Relaxed structures from a DFT study of these cases:
- C on O's site with added F near the interface of amorphous HfO2 on amorphous InGaZnO4
- C on O's site near the interface of amorphous HfO2 on amorphous InGaZnO4

They can include metastable forms and reference structures, such as a clean host or a free molecule. Learned potentials proposed many of the starting structures, and made any amorphous part.

A periodic cell (CGa20Hf40In20O159Zn20, charge +1, net moment 1 μB), relaxed in r2SCAN:
260
Lattice="11 0 0 0 11 0 0 0 26.3517" pbc="T T T"
O 7.873 1.067 0.079
O 6.048 8.423 0.117
In 1.72 9.336 0.234
O 5.193 0.098 0.476
O 4.391 5.716 0.452
Ga 0.88 4.354 0.718
O 3.431 8.284 0.677
In 9.557 2.165 0.887
O 10.395 5.623 0.905
Zn 5.229 2.028 0.981
O 0.207 7.984 1.132
O 7.644 9.784 1.548
O 7.213 5.479 1.623
Zn 6.988 7.546 1.602
In 4.838 9.578 1.825
In 1.895 1.058 1.906
In 9.707 9.56 1.87
O 0.75 10.315 1.87
O 0.745 2.848 1.987
O 1.845 5.374 2.005
Zn 7.264 0.615 2.06
O 3.664 2.17 2.205
Ga 9.005 5.532 2.244
In 3.627 6.619 2.197
O 8.786 7.468 2.344
O 6.577 2.442 2.409
Ga 0.648 6.784 2.485
O 9.218 3.688 2.644
Zn 6.122 4.271 2.649
O 9.235 0.91 2.678
O 5.349 7.752 2.798
Zn 2.952 3.802 2.884
O 3.217 10.47 2.851
O 1.987 7.839 3.152
O 5.859 10.87 3.403
O 4.54 4.872 3.463
Ga 1.638 9.634 3.588
Zn 4.251 0.975 3.723
O 10.468 5.938 3.666
Zn 8.122 2.474 3.81
In 0.096 3.843 3.797
O 10.322 9.297 3.943
O 1.244 0.611 4.126
O 7.652 5.937 4.504
In 9.104 7.603 4.529
In 10.204 0.379 4.599
O 1.996 3.952 4.585
In 5.755 7.096 4.742
Ga 6.841 10.328 4.83
O 3.638 6.71 4.961
O 7.243 8.589 5.018
O 10.206 2.611 5.203
O 8.199 0.559 5.265
O 6.93 3.087 5.251
O 3.763 1.765 5.435
O 2.105 9.423 5.457
In 3.651 4.691 5.583
Ga 7.282 4.762 5.857
In 2.039 0.609 6.112
Zn 5.491 2.081 6.084
Ga 2.961 7.927 6.097
O 5.958 0.055 6.319
O 5.635 5.497 6.322
O 9.902 7.529 6.485
O 10.978 10.731 6.523
O 4.732 8.341 6.715
Zn 0.391 8.801 6.768
Ga 10.623 3.026 6.944
Ga 7.787 0.908 7.077
O 0.079 4.742 7.392
O 8.355 4.885 7.364
O 1.789 7.406 7.399
Ga 4.863 10.023 7.402
O 0.985 1.898 7.63
O 3.264 4.431 7.632
Ga 9.785 6.084 7.564
Zn 5.564 6.849 7.747
O 9.173 2.141 7.782
O 3.191 10.752 7.753
O 6.508 2.119 7.881
Zn 1.725 5.588 8.092
O 8.481 10.541 8.097
In 10.405 0.359 8.478
O 7.214 7.127 8.704
In 7.8 3.514 8.879
O 0.645 9.548 8.878
O 5.772 10.264 8.949
Zn 5.382 1.259 9.221
Zn 1.994 2.25 9.173
In 7.626 9.059 9.216
Ga 4.124 4.459 9.339
O 4.598 6.3 9.342
O 10.308 6.628 9.307
Ga 2.422 9.994 9.301
O 3.922 2.576 9.589
O 3.697 8.861 9.98
O 6.162 4.246 10.126
O 2.37 5.411 10.084
Ga 10.955 8.283 10.065
O 2.217 0.448 10.381
O 9.994 0.913 10.438
O 9.091 3.877 10.451
In 6.359 6.503 10.623
Ga 3.177 7.125 10.568
O 9.319 8.938 10.57
Ga 9.623 5.635 10.725
O 1.35 2.778 10.934
O 6.564 8.667 11.049
Ga 5.066 9.805 10.997
O 1.44 7.895 11.089
In 8.113 0.604 11.245
C 5.831 0.71 11.159
Zn 0.589 0.573 11.563
In 3.307 1.933 11.633
Ga 1.673 4.448 11.643
O 8.206 6.342 11.63
Zn 6.541 3.353 11.907
O 10.957 5.177 11.896
O 4.542 6.808 11.922
O 5.407 1.614 12.048
O 3.515 4.04 12.043
In 9.818 3.203 12.417
In 8.636 8.444 12.532
O 0.253 9.923 12.559
O 7.921 2.22 12.729
O 4.386 9.607 12.728
Ga 4.366 5.324 12.977
Ga 1.063 8.322 12.981
O 8.198 10.533 13.043
O 10.791 1.568 13.184
O 6.121 4.666 13.237
O 2.655 1.023 13.341
O 2.033 6.674 13.446
O 10.413 7.456 13.366
Zn 5.553 8.32 13.463
O 1.228 3.92 13.573
Zn 7.79 5.821 13.766
O 7.249 7.655 13.808
Zn 10.191 10.742 13.905
O 9.393 4.582 13.985
Hf 0.217 5.7 14.142
Zn 3.322 10.323 14.148
Hf 1.413 2.119 14.481
Hf 7.416 0.956 14.606
O 1.879 8.878 14.705
O 4.195 5.509 14.803
O 5.664 2.289 15.075
Hf 2.979 7.157 15.294
O 4.708 8.239 15.262
Hf 5.669 4.259 15.424
O 8.939 10.884 15.427
O 0.659 0.326 15.51
O 8.428 2.366 15.657
O 7.346 5.228 15.703
O 6.098 10.847 15.694
O 2.87 2.625 15.85
O 1.618 5.677 15.831
O 0.076 2.815 15.918
O 10.173 6.016 15.91
O 3.369 10.738 16.051
Hf 9.186 4.262 16.21
Hf 4.52 1.288 16.519
Hf 9.993 1.163 16.566
Hf 1.298 9.758 16.714
Hf 5.824 9.05 16.758
O 7.505 8.081 16.915
O 2.389 7.883 17.134
O 10.795 8.276 17.115
O 5.382 4.295 17.357
Hf 0.577 6.425 17.449
Hf 1.764 3.371 17.485
O 10.88 4.351 17.651
O 10.488 10.621 17.823
O 5.071 7.411 17.869
O 5.845 1.476 18.031
O 8.302 4.62 17.975
Hf 6.741 6.114 18.145
Hf 9.033 8.775 18.128
O 9.326 2.007 18.281
O 3.468 2.295 18.263
O 2.248 10.288 18.341
O 2.107 5.163 18.55
O 5.108 9.924 18.515
O 7.965 10.428 18.559
O 1.023 2 18.663
Hf 3.541 8.513 19.007
Hf 5.213 3.224 19.157
O 8.117 7.198 19.183
Hf 9.826 3.802 19.311
O 10.584 6.133 19.321
Hf 9.663 0.446 19.634
Hf 6.309 0.26 19.744
Hf 2.557 0.858 19.679
O 5.841 5.309 19.704
O 1.66 7.786 19.681
O 9.976 8.931 19.97
O 6.842 2.51 20.158
O 4.557 1.284 20.37
Hf 1.386 5.779 20.376
O 0.504 0.182 20.611
O 8.638 4.801 20.555
O 4.265 7.606 20.644
O 2.994 9.937 20.606
O 0.43 4.045 20.729
O 9.689 2.221 20.751
O 4.161 3.842 20.792
O 8.109 0.184 20.924
Hf 9.259 6.72 20.906
Hf 0.79 9.133 21.034
O 2.269 2.003 21.385
O 5.981 9.937 21.438
Hf 4.677 5.732 21.585
Hf 7.527 3.55 21.727
O 0.165 7.037 21.75
Hf 0.379 2.242 21.866
O 7.892 7.847 21.851
O 2.554 5.946 21.987
Hf 4.178 9.236 22.246
Hf 4.122 2.345 22.321
O 6.516 5.216 22.286
Hf 7.893 9.796 22.393
O 2.078 8.701 22.6
O 10.063 9.562 22.572
O 4.029 0.233 22.839
O 6.16 2.427 22.878
O 8.966 5.679 22.875
O 5.085 7.404 23.083
O 8.715 2.907 23.238
O 4.153 4.296 23.215
O 0.607 0.824 23.455
O 0.413 3.405 23.516
Hf 7.25 6.744 23.549
Hf 1.536 6.974 23.45
O 8.514 0.136 24.022
O 7.255 8.776 24.12
O 3.259 2.125 24.297
Hf 9.709 4.421 24.32
Hf 10.398 10.426 24.37
O 3.955 9.275 24.512
O 6.122 0.311 24.571
Hf 7.314 1.998 24.57
O 0.1 6.03 24.603
O 2.954 6.352 24.713
Hf 4.125 0.249 24.864
O 5.881 5.856 24.871
O 0.611 8.639 24.888
Hf 1.208 2.075 25.001
Hf 4.018 4.357 25.182
O 8.476 6.367 25.279
Hf 4.577 7.435 25.312
O 8.262 3.601 25.597
O 5.579 3.068 25.727
Hf 7.273 10.032 25.794
O 10.799 0.817 25.927
O 10.754 3.363 25.922
Hf 10.158 7.28 25.867
O 9.302 9.261 25.912
O 2.274 3.695 26.023
O 2.386 0.396 26.123
Zn 6.94 4.897 26.164

A periodic cell (CGa20Hf40In20O159Zn20, charge -1, net moment 1 μB), relaxed in r2SCAN:
260
Lattice="11 0 0 0 11 0 0 0 26.3517" pbc="T T T"
O 7.842 1.072 0.056
O 6.049 8.421 0.098
In 1.729 9.341 0.215
O 5.185 0.102 0.445
O 4.367 5.741 0.456
Ga 0.875 4.376 0.724
O 3.436 8.297 0.687
In 9.507 2.212 0.884
O 10.382 5.635 0.917
Zn 5.269 2.033 0.991
O 0.223 8.004 1.108
O 7.622 9.802 1.536
Zn 7.018 7.579 1.601
O 7.212 5.49 1.678
In 4.849 9.605 1.82
In 9.714 9.63 1.849
O 0.774 10.335 1.834
In 1.901 1.086 1.91
O 0.782 2.895 1.999
O 1.859 5.419 1.969
Zn 7.3 0.635 2.069
O 3.693 2.179 2.177
In 3.65 6.644 2.248
Ga 9.005 5.555 2.287
O 8.827 7.51 2.303
O 6.657 2.466 2.362
Ga 0.657 6.807 2.459
O 9.298 0.86 2.593
O 9.234 3.695 2.672
Zn 2.963 3.811 2.834
Zn 6.186 4.26 2.795
O 5.389 7.795 2.775
O 3.229 10.493 2.83
O 1.98 7.868 3.135
O 4.532 4.89 3.426
O 5.863 10.915 3.372
O 10.484 5.968 3.65
Ga 1.634 9.664 3.563
Zn 4.252 0.996 3.725
In 0.128 3.886 3.829
Zn 8.155 2.511 3.889
O 10.379 9.351 3.906
O 1.276 0.679 4.077
O 2.046 4.004 4.532
O 7.697 6.024 4.468
In 9.168 7.663 4.514
In 10.246 0.438 4.573
In 5.835 7.233 4.739
Ga 6.889 10.435 4.79
O 3.708 6.835 4.859
O 7.336 8.708 4.946
O 6.817 3.264 5.131
O 8.22 0.722 5.175
O 10.224 2.636 5.193
O 3.803 1.794 5.419
O 2.154 9.499 5.403
In 3.673 4.824 5.514
Ga 7.308 4.87 5.859
Ga 3.041 8.027 6.041
In 2.077 0.674 6.082
Zn 5.504 2.186 6.129
O 6.031 0.165 6.266
O 5.665 5.645 6.266
O 9.977 7.569 6.439
O 0.045 10.758 6.449
O 4.811 8.491 6.61
Zn 0.469 8.82 6.737
Ga 10.646 3.097 6.962
Ga 7.836 0.974 7.062
O 0.226 4.825 7.087
O 8.45 4.896 7.272
O 1.893 7.457 7.326
Ga 4.962 10.151 7.383
O 3.297 4.56 7.532
Ga 9.89 6.071 7.478
O 1.044 1.955 7.591
O 9.233 2.135 7.742
Zn 5.57 6.994 7.694
O 3.264 10.803 7.694
O 6.587 2.194 7.856
O 8.564 10.541 7.945
Zn 1.743 5.656 8.108
In 10.478 0.364 8.392
O 7.255 7.276 8.545
O 0.792 9.584 8.785
O 5.891 10.422 8.906
In 7.902 3.563 8.985
Zn 2.121 2.265 9.122
Ga 4.278 4.549 9.149
O 10.623 6.664 9.145
O 4.536 6.477 9.235
In 7.679 9.169 9.182
Ga 2.548 10.05 9.25
Zn 5.51 1.425 9.297
O 3.98 2.695 9.451
O 9.819 4.135 9.561
O 6.147 4.505 9.661
Ga 0.096 8.307 9.934
O 3.754 8.9 10.005
O 2.456 5.415 10.132
O 2.3 0.49 10.332
O 10.255 0.828 10.353
In 6.43 6.504 10.421
O 9.424 8.846 10.382
Ga 9.857 5.673 10.561
Ga 3.243 7.129 10.559
O 1.439 2.847 10.855
O 6.583 8.624 10.988
O 8.2 2.766 11.093
O 1.491 7.9 11.082
Ga 5.048 9.741 11.146
C 5.449 0.65 11.159
In 10.349 2.765 11.178
O 8.31 6.236 11.346
Zn 0.766 0.279 11.541
In 7.585 0.79 11.583
In 3.635 1.807 11.589
Ga 1.834 4.449 11.702
O 10.974 5.007 11.865
O 4.656 6.67 11.9
O 3.626 3.877 12.104
In 8.627 8.298 12.28
O 0.304 9.858 12.671
O 8.367 10.318 12.724
O 4.257 9.365 12.798
Zn 7.834 3.594 12.851
Ga 4.624 5.132 12.9
O 10.728 1.605 12.996
Ga 0.99 8.198 12.969
O 10.34 7.295 13.245
O 2.619 1.005 13.258
O 7.202 1.809 13.366
O 1.917 6.553 13.426
O 6.308 4.63 13.489
Zn 5.474 8.113 13.493
O 1.305 3.889 13.581
O 7.267 7.707 13.723
Zn 9.969 10.844 13.7
Hf 0.099 5.522 14.039
O 9.134 4.551 14.051
Zn 3.164 10.26 14.077
Zn 7.84 6.053 14.238
Hf 1.26 2.047 14.343
O 4.128 5.383 14.714
O 1.786 8.731 14.722
Hf 7.125 1.05 15.119
Hf 2.877 7.011 15.251
O 4.67 8.013 15.318
O 5.377 2.297 15.388
O 8.817 10.969 15.384
O 0.538 0.29 15.479
Hf 5.568 4.269 15.533
O 5.779 10.74 15.847
O 2.655 2.434 15.891
O 10.93 2.81 15.85
O 1.568 5.54 15.864
O 10.133 5.988 15.87
O 8.234 2.449 15.988
O 7.218 5.335 15.998
O 3.145 10.605 15.993
Hf 9.132 4.263 16.3
Hf 9.935 1.133 16.565
Hf 4.233 1.161 16.65
Hf 1.248 9.724 16.654
Hf 5.711 8.921 16.794
O 7.448 8.053 16.924
O 2.322 7.797 17.133
O 10.719 8.233 17.123
Hf 1.662 3.343 17.447
Hf 0.531 6.4 17.431
O 5.252 4.368 17.463
O 10.803 4.319 17.663
O 10.414 10.588 17.814
O 5.021 7.363 17.985
O 5.74 1.454 18.051
O 8.28 4.571 18.101
Hf 8.98 8.752 18.135
Hf 6.708 6.059 18.176
O 9.295 1.952 18.341
O 3.363 2.283 18.305
O 2.187 10.288 18.32
O 4.992 9.907 18.522
O 2.045 5.127 18.561
O 7.89 10.404 18.56
O 0.928 1.989 18.662
Hf 3.461 8.482 19.026
Hf 5.135 3.2 19.181
O 8.094 7.171 19.195
O 10.553 6.113 19.335
Hf 9.796 3.744 19.356
Hf 9.616 0.404 19.647
Hf 6.237 0.243 19.734
Hf 2.456 0.827 19.707
O 1.602 7.772 19.704
O 5.843 5.256 19.788
O 9.928 8.944 19.977
O 6.774 2.477 20.163
O 4.479 1.263 20.385
Hf 1.346 5.752 20.372
O 0.471 0.165 20.619
O 8.648 4.763 20.639
O 2.918 9.915 20.616
O 4.203 7.594 20.677
O 9.641 2.176 20.803
O 4.09 3.833 20.812
O 0.395 4.022 20.761
O 8.042 0.171 20.918
Hf 9.226 6.702 20.925
Hf 0.741 9.115 21.056
O 2.21 1.994 21.401
O 5.925 9.918 21.444
Hf 4.644 5.72 21.609
Hf 7.444 3.538 21.724
O 0.124 7.034 21.764
O 7.85 7.844 21.848
Hf 0.327 2.233 21.898
O 2.509 5.929 21.997
Hf 4.064 2.33 22.325
O 6.487 5.212 22.329
Hf 4.133 9.218 22.258
Hf 7.851 9.794 22.39
O 2.04 8.686 22.617
O 10.031 9.565 22.57
O 3.977 0.217 22.839
O 6.096 2.41 22.876
O 8.95 5.736 22.921
O 5.058 7.404 23.103
O 4.123 4.299 23.231
O 8.632 2.956 23.261
O 0.586 0.82 23.467
O 0.352 3.404 23.537
Hf 1.501 6.958 23.46
Hf 7.225 6.752 23.569
O 8.488 0.142 24.008
O 7.243 8.78 24.121
O 3.219 2.118 24.287
Hf 9.667 4.436 24.348
Hf 10.361 10.431 24.376
O 6.095 0.308 24.541
O 3.915 9.276 24.528
Hf 7.253 2.02 24.585
O 0.069 6.032 24.63
O 2.929 6.355 24.715
Hf 4.097 0.254 24.861
O 5.862 5.849 24.892
O 0.579 8.645 24.886
Hf 1.178 2.077 25.019
Hf 4.009 4.37 25.198
O 8.441 6.367 25.321
Hf 4.553 7.434 25.341
O 8.239 3.606 25.646
O 5.556 3.047 25.701
Hf 7.244 10.049 25.789
O 10.756 0.834 25.921
O 10.738 3.381 25.94
Hf 10.132 7.294 25.892
O 9.278 9.277 25.913
O 2.259 3.702 26.015
O 2.361 0.415 26.11
Zn 6.944 4.947 26.214

A periodic cell (CGa20Hf40In20O159Zn20, charge +4), relaxed in r2SCAN:
260
Lattice="11 0 0 0 11 0 0 0 26.3517" pbc="T T T"
O 7.915 1.105 0.079
O 6.084 8.486 0.093
In 1.731 9.392 0.257
O 5.224 0.141 0.505
O 4.429 5.74 0.453
Ga 0.875 4.399 0.724
O 3.463 8.349 0.659
In 9.587 2.198 0.893
O 10.413 5.677 0.91
Zn 5.241 2.069 0.96
O 0.237 8.029 1.151
O 7.677 9.834 1.547
O 7.234 5.531 1.582
Zn 7.014 7.579 1.552
In 1.921 1.108 1.94
In 4.875 9.628 1.852
In 9.732 9.576 1.89
O 0.771 10.359 1.908
O 0.748 2.879 1.982
O 1.861 5.421 2.002
Zn 7.26 0.636 2.1
In 3.62 6.7 2.129
O 3.692 2.236 2.211
Ga 9.011 5.585 2.253
O 8.794 7.516 2.345
O 6.557 2.487 2.394
Zn 6.097 4.323 2.547
Ga 0.672 6.832 2.514
O 9.259 3.749 2.606
O 9.198 0.999 2.745
O 5.369 7.785 2.743
Zn 2.995 3.886 2.849
O 3.261 10.529 2.866
O 2.036 7.873 3.171
O 4.587 5.016 3.458
O 5.92 10.89 3.511
Ga 1.7 9.676 3.607
Zn 4.321 1.042 3.709
Zn 8.146 2.557 3.705
O 10.493 5.992 3.692
In 0.124 3.887 3.792
O 10.32 9.323 3.968
O 1.266 0.643 4.141
O 7.715 5.883 4.397
O 2.042 3.98 4.548
In 9.086 7.644 4.527
In 10.207 0.425 4.601
In 5.786 6.952 4.593
Ga 6.824 10.26 4.962
O 3.73 6.799 5.137
O 7.176 8.494 5.096
O 10.255 2.631 5.191
O 7.062 2.987 5.239
O 3.834 1.808 5.435
O 8.288 0.312 5.476
O 2.13 9.468 5.487
In 3.66 4.73 5.566
Ga 7.366 4.704 5.756
In 2.086 0.694 6.095
Zn 5.563 2.08 6.068
Ga 3.034 8.039 6.236
O 5.712 5.403 6.253
O 6.038 0.023 6.514
O 9.833 7.658 6.54
O 10.992 10.775 6.519
Zn 0.431 8.853 6.65
Ga 10.644 3.085 6.922
O 4.71 8.491 6.987
Ga 7.825 0.931 7.159
O 8.536 4.805 7.181
O 0.192 4.792 7.293
Ga 9.872 6.084 7.44
O 1.75 7.473 7.434
O 3.291 4.49 7.598
Zn 5.547 6.83 7.579
Ga 4.856 10.174 7.632
O 1.045 1.986 7.665
O 9.233 2.127 7.777
O 6.551 2.182 7.846
O 3.16 10.88 7.772
Zn 1.782 5.641 8.092
In 10.569 0.48 8.417
O 7.309 6.934 8.438
O 8.368 10.746 8.591
In 7.781 3.619 8.765
In 7.919 8.758 8.857
O 0.723 9.667 8.873
Ga 4.22 4.555 9.223
O 4.572 6.478 9.236
O 10.369 6.614 9.214
Zn 5.376 1.587 9.259
Zn 2.041 2.336 9.257
Ga 2.467 10.133 9.33
O 5.484 10.656 9.318
O 3.921 2.72 9.66
O 6.108 4.438 9.709
Ga 0.087 8.256 9.86
O 3.625 8.879 10.027
O 2.485 5.421 10.107
O 9.227 3.854 10.194
O 9.42 8.916 10.35
O 10.283 1.016 10.413
In 6.376 6.442 10.412
O 2.321 0.548 10.464
Ga 3.238 7.107 10.529
Ga 9.743 5.566 10.607
O 6.696 8.592 10.677
Ga 5.148 9.59 10.832
In 8.516 0.075 10.854
O 6.682 1.495 10.867
O 1.466 2.997 10.994
O 1.442 7.822 10.996
O 8.256 6.28 11.415
In 10.474 2.882 11.607
Zn 0.914 0.272 11.812
In 3.56 2.01 11.764
Ga 1.865 4.709 11.822
C 5.909 1.577 11.911
O 10.942 5.04 11.873
O 4.704 6.793 11.934
O 3.558 4.034 12.256
In 8.774 8.254 12.326
O 0.069 9.727 12.529
O 4.813 9.818 12.615
O 8.234 10.235 12.659
Ga 1.013 8.128 12.821
O 6.468 1.438 13.022
O 10.607 1.44 13.044
Ga 4.609 5.261 13.022
O 1.958 6.279 13.139
O 2.412 0.998 13.222
Zn 7.816 5.402 13.199
O 10.386 7.302 13.343
O 6.203 4.466 13.446
Zn 5.693 8.276 13.433
O 1.063 3.735 13.743
O 7.412 7.419 13.695
Zn 3.324 10.291 13.838
Zn 9.822 10.755 13.776
O 9.286 4.559 14.067
Hf 0.119 5.525 14.11
O 2.167 8.66 14.179
Hf 1.049 1.94 14.541
O 4.237 5.5 14.846
Hf 6.683 1.193 15.015
Hf 3.031 7.131 15.179
O 4.828 8.204 15.188
O 8.407 0.2 15.258
O 0.233 0.04 15.399
O 4.931 2.304 15.407
Zn 8.336 7.088 15.396
Hf 5.743 4.222 15.556
O 10.325 2.492 15.691
O 7.465 2.904 15.674
O 1.494 5.87 15.7
O 2.968 10.707 15.685
O 5.599 10.821 15.93
O 7.207 5.571 16.048
O 9.97 6.082 15.953
O 2.25 2.325 16.159
Hf 9.078 4.147 16.172
Hf 9.681 0.841 16.637
O 7.75 8.457 16.623
Hf 1.38 9.876 16.732
Hf 4.003 1.08 16.798
Hf 5.855 8.959 16.77
O 2.492 8.033 17.005
O 10.824 8.319 17.071
O 10.926 4.28 17.439
Hf 0.555 6.456 17.402
O 5.36 4.327 17.504
Hf 1.768 3.402 17.787
O 5.217 7.35 17.86
O 10.747 10.668 17.926
O 8.352 4.525 18.025
O 5.68 1.411 18.067
O 2.543 10.785 18.106
O 9.342 2.035 18.235
Hf 6.749 5.923 18.228
Hf 9.157 8.804 18.188
O 8.246 10.608 18.326
O 3.402 2.369 18.468
O 2.11 5.314 18.516
O 5.208 9.827 18.563
O 0.903 2.199 19.041
O 8.124 7.241 19.035
Hf 3.65 8.455 19.055
Hf 5.221 3.189 19.228
O 10.59 6.11 19.235
Hf 9.905 3.832 19.266
O 1.671 7.887 19.596
Hf 9.755 0.563 19.664
Hf 6.291 0.294 19.76
O 5.927 5.186 19.846
Hf 2.549 0.889 19.88
O 10.002 8.882 20.006
O 6.872 2.438 20.157
Hf 1.418 5.893 20.391
O 4.574 1.268 20.465
O 8.681 4.825 20.522
O 3.035 9.927 20.524
O 0.575 0.167 20.64
O 4.303 7.522 20.612
O 8.153 0.116 20.812
O 9.678 2.305 20.769
O 0.448 4.19 20.776
O 4.156 3.829 20.851
Hf 9.28 6.741 20.88
Hf 0.793 9.146 21.083
O 2.284 2.072 21.535
O 5.997 9.971 21.456
Hf 7.588 3.555 21.693
Hf 4.722 5.687 21.665
O 0.201 7.08 21.706
O 7.901 7.869 21.791
Hf 0.388 2.406 21.917
O 2.579 5.976 22.005
O 6.583 5.207 22.346
Hf 4.213 9.269 22.29
Hf 4.169 2.374 22.403
Hf 7.931 9.807 22.375
O 2.128 8.722 22.584
O 10.108 9.588 22.566
O 9.046 5.764 22.837
O 4.02 0.247 22.869
O 6.221 2.447 22.87
O 5.113 7.443 23.07
O 8.784 2.971 23.219
O 4.199 4.331 23.26
O 0.583 0.921 23.461
Hf 7.312 6.775 23.541
Hf 1.584 6.998 23.485
O 0.482 3.518 23.551
O 8.543 0.183 23.991
O 7.314 8.812 24.098
Hf 9.732 4.498 24.334
O 3.314 2.158 24.357
Hf 10.423 10.48 24.374
O 4.002 9.302 24.496
O 6.145 0.362 24.594
Hf 7.373 2.033 24.562
O 0.148 6.081 24.62
O 2.994 6.39 24.727
Hf 4.153 0.272 24.904
O 5.939 5.937 24.876
O 0.652 8.688 24.889
Hf 1.235 2.113 25.028
Hf 4.029 4.391 25.23
O 8.545 6.375 25.247
Hf 4.63 7.481 25.304
O 8.29 3.636 25.577
O 5.617 3.136 25.739
Hf 7.315 10.08 25.793
O 10.835 0.84 25.946
O 10.767 3.396 25.918
Hf 10.196 7.332 25.874
O 9.333 9.303 25.906
O 2.287 3.738 26.049
O 2.414 0.433 26.145
Zn 6.957 4.906 26.14
